Compound & Space group & System & Theory & κC/(κP + κC) at T = 300 K (MLIP-based phonon BTE, mass substitution on one element) [%] & Relative contribution of four-phonon processes to the scattering of heat-carrying modes at 300 K, from the Boltzmann transport equation with a machine-learned potential and one element's atomic mass modified [%] & Λ50 at 300 K (phonon BTE, MLIP, mass of one element changed) [nm] & Lattice thermal conductivity along the a axis at 300 K from the Boltzmann transport equation using a machine learning interatomic potential, with the mass of one element altered [W m⁻¹ K⁻¹] & Lattice thermal conductivity along the b axis at 300 K from the Boltzmann transport equation using a machine-learning potential with the atomic mass of one element changed [W m⁻¹ K⁻¹] & κ_lat,c (300 K, BTE, ML potential, mass substitution on one element) [W m⁻¹ K⁻¹] \\
\hline
HfO2 & P42/mnm, tetragonal & temperature: 300, mass of: Hf, mass: 48.0 & Boltzmann equation in PET-MAD, on a structure that the potential relaxed and DFT didn't, with Hf's mass set to 48 & 1.15 & 4.2 & 36.2 & 25.10 & 25.10 & 35.44 \\
MgBeSe2 & I-42d, tetragonal & temperature: 300, mass of: Mg, mass: 108.0 & Boltzmann equation in PET-MAD, on a structure that the potential relaxed and DFT didn't, with Mg's mass set to 108 & 1.35 & 6.4 & 136.1 & 10.78 & 10.78 & 8.70 \\
CdGa2SiP4 & I-42m & temperature: 300, mass of: Si, mass: 118.7 & Boltzmann equation in PET-MAD, on a structure that the potential relaxed and DFT didn't, with Si's mass set to 118.7 & 0.24 & 12.0 & 399.8 & 27.27 & 27.27 & 23.40 \\
RbAuAl2Te4 & C2/c, monoclinic & temperature: 300, mass of: Rb, mass: 39.1 & Boltzmann equation in PET-MAD, on a structure that the potential relaxed and DFT didn't, with Rb's mass set to 39.1 & 47.05 & 12.7 & 14.6 & 0.30 & 0.22 & 0.25 \\
AlSbO4 & I41md, tetragonal & temperature: 300, mass of: Sb, mass: 92.9 & Boltzmann equation in PET-MAD, on a structure that the potential relaxed and DFT didn't, with Sb's mass set to 92.9 & 1.95 & 2.2 & 57.4 & 25.68 & 25.68 & 33.90 \\
Cd2Sn3O8 & C2/m, monoclinic & temperature: 300, mass of: Cd, mass: 300.0 & Boltzmann equation in PET-MAD, on a structure that the potential relaxed and DFT didn't, with Cd's mass set to 300 & 4.53 & 6.6 & 36.9 & 4.55 & 5.68 & 7.33 \\
LuScO3 & R-3 & temperature: 300, mass of: Sc, mass: 175.0 & Boltzmann equation in PET-MAD, on a structure that the potential relaxed and DFT didn't, with Sc's mass set to 175 & 2.74 & 3.9 & 99.5 & 12.33 & 12.33 & 12.20 \\
PtSiS & P213, cubic & temperature: 300, mass of: S, mass: 79.0 & Boltzmann equation in PET-MAD, on a structure that the potential relaxed and DFT didn't, with S's mass set to 79 & 0.31 & 3.7 & 120.3 & 27.86 & 27.86 & 27.86 \\
GaAlO3 & P63/mmc, hexagonal & temperature: 300, mass of: Ga, mass: 102.9 & Boltzmann equation in PET-MAD, on a structure that the potential relaxed and DFT didn't, with Ga's mass set to 102.9 & 3.56 & 3.8 & 12.9 & 13.56 & 13.56 & 11.23 \\
Zr2Co2SnTe & P-4m2, tetragonal & temperature: 300, mass of: Co, mass: 192.2 & Boltzmann equation in PET-MAD, on a structure that the potential relaxed and DFT didn't, with Co's mass set to 192.2 & 1.09 & 5.2 & 24.3 & 13.09 & 13.09 & 13.55 \\